According to r²SCAN+rVV10, Zr3GeO8(001) (I-42m) with a Pb(100) (Fm-3m) overlayer (remark: this method failed a lab check: work of separation) has a work of interfacial separation of 0.39 J/m2.
According to r²SCAN, the β-Ga2O3(001)/IrGa interface has an interface energy per unit area of 0.84 J/m2.